| Compound | Symmetry | System | Method | Computed VBM–CBM gap [eV] |
|---|---|---|---|---|
| LiBaSrO6I | R3 | - | CAM-B3LYP | 7.3 |
| CaAuSb | P63mc | +1.2% [1-100] uniaxial strain | sX-LDA | 0.0 |